AlC₃Mo₂Ti₂ in P3m1, N at the C position (site 6 of 6), 16.7% N doping / DFT (r2SCAN) / a 3.038 angstrom / lattice parameter c 23.63 angstrom / mean dopant-site bond length (CN = 6) 2.196 angstrom / relative change in mean atomic volume -0.190 %